With rev-vdW-DF2//r2SCAN+rVV10, we obtain for the reaction Si-H* + HfCl4 → Si-HfCl3* + HCl (ligand exchange on a hydrogen-ended surface) on H-ended Si(111), one H bonded to each top-layer Si atom (surface supercell of 1.15 nm²) (remark: not checked against measurements) an activation barrier (from the adsorbed state) of 2.00 eV, a transition-state energy (relative to the separated reactants) of 1.65 eV, a reverse barrier (from the adsorbed products) of 0.34 eV and an overall barrier (largest rise from any state to a later one, desorption included) of 2.00 eV.
Calculations on the reaction iPrOH → OiPr* + H* (by O-H scission, opening one of the surface's Si-O bonds; iPrOH = isopropanol) on methyl-terminated amorphous SiO2 with residual OH (2.8 Si-CH3 and 1.4 OH per nm²), a model of SiOCH (supercell area of 1.45 nm²) with r2SCAN+rVV10 (remark: this method missed its lab check on barriers; one patch of a glass that a learned potential made; the slab may have a lower form) yield an activation barrier (from the adsorbed state) of 1.47 eV and a transition-state energy (relative to the separated reactants) of 0.63 eV.
Calculations on the etch step (*Ge)(*GeH)(*Si)SiH + H2O(g) → (*Ge)(*GeH)(*Si)Si(OH) + H2(g) (H2O replacing H) on H-terminated Si0.5Ge0.5(100)-(2×1) surface with one H per dimer atom (starting geometry around one Si atom: bonds of 1.49 Å (Si-H), 2.36 Å (Si-Si), 2.40 and 2.45 Å (Si-Ge), in a cell of 1.22 nm²) with HSE06-D3(BJ)//r2SCAN+rVV10 (remark: r2SCAN+rVV10 missed its lab check on barriers; one random arrangement of the alloy) yield an activation barrier (from the adsorbed state) of 1.64 eV, a transition-state energy (relative to the separated reactants) of 1.41 eV, a reverse barrier (from the adsorbed products) of 2.00 eV and an overall barrier (largest rise from any state to a later one, desorption included) of 1.64 eV.
With optB88-vdW//r2SCAN+rVV10, we obtain for the reaction O-H* + MoO2Br2 → O-MoO2Br* + HBr on TiN(111) + 1 ML O (next-layer N sites) + 1/3 ML H (on O) (supercell area of 0.93 nm²) (remark: r2SCAN+rVV10 missed its lab check on barriers; crowded by its periodic images; the adsorbed molecule is an ion; the path was followed in a higher electronic state) an activation barrier (from the adsorbed state) of 0.90 eV.
With r2SCAN+rVV10, we obtain for the reaction O-H* + BuCN → O-(BuCN·H)* (BuCN = pentanenitrile) on amorphous HfO2 with 6.7×10¹⁴ OH/cm² (supercell area of 1.19 nm²) (remark: this method missed its lab check on barriers; one patch of a glass that a learned potential made) an activation barrier (from the adsorbed state) of 1.34 eV and a transition-state energy (relative to the separated reactants) of 0.16 eV.
With r2SCAN+rVV10, we obtain for the reaction O-H* + AlMe2(OiPr) → O-AlMe2* + iPrOH (AlMe2(OiPr) = isopropoxodimethylaluminium) on amorphous Al2O3 with 7.2×10¹⁴ OH/cm² (supercell area of 1.11 nm²) (remark: this method missed its lab check on barriers; an unconfirmed saddle; includes a surface proton's move; one patch of a glass that a learned potential made; the slab has a lower form) an activation barrier (from the adsorbed state) of 0.25 eV.
Calculations on the reaction N-H* + Hf(OiPr)4 → N-Hf(OiPr)3* + iPrOH (Hf(OiPr)4 = tetraisopropoxohafnium) at a full inhibitor layer of acetic acid (bound by AcOH + NH2* → C2H3O2* + NH3; 4.3 per nm²) on a-Si3N4 with 4.3 NH2/nm² and 4.3 NH/nm² (supercell area of 1.16 nm²) with ωB97M-V//r2SCAN+rVV10 (remark: not checked against measurements; crowded by its periodic images; its edge-sharing tetrahedra may be unusually reactive; one patch of a glass that a learned potential made; the slab has a lower form) yield an activation barrier (from the adsorbed state) of 1.63 eV.
Calculations on the etch step *AlCl + *Cl → AlCl2(g) (the Al is an adatom, and takes Cl from the terrace) on Al(111) with a terrace Cl coverage of 5.4 nm⁻² (cell area 1.10 nm²) with rev-vdW-DF2//r2SCAN+rVV10 (remark: not checked against measurements; another form of the site takes a further ligand with no barrier; the saddle may be that of another motion) yield an activation barrier of 0.00 eV and a reverse barrier (from the adsorbed products) of 0.42 eV.
Calculations on the reaction Si-O + H2O → Si-OH + H-O of one molecule with one Si-O bond in CaMgSi2O6 (amorphous) (for one 1.61 Å Si–O bond chosen for a low-energy transition state, attacked Si bonded to 4 O, leaving O bonded to 1 Si and 3 Ca at 94°, 105° and 136° to that bond) with rev-vdW-DF2 on r2SCAN+rVV10 geometries (remark: barely checked against measurements; a learned potential made the glass; other bonds change too; probably about 0.2 eV too low, to judge by coupled cluster on molecules; the search is unsure in glasses with a metal; the highest of 2 saddles; includes the molecule's move from another atom, where it may react more easily; the attacked bond doesn't fully break) yield an activation barrier (from the molecule's lowest state beside the bond) of 0.92 eV.
With RPBE//r2SCAN+rVV10, we obtain for the reaction AsH3(g) → AsH2* + H* (dissociative adsorption; AsH2 goes to the Ge adatom and H to the Ge rest atom) at an adatom and the nearest rest atom (bare Ge and bare Ge) on clean adatom-covered Ge(111)-(2×2) surface (surface supercell of 1.66 nm²) (remark: r2SCAN+rVV10 missed its lab check on barriers) an activation barrier (from the adsorbed state) of 0.42 eV, a transition-state energy (relative to the separated reactants) of 0.55 eV, a reverse barrier of 1.17 eV and an overall barrier (largest rise from any state to a later one) of 0.55 eV.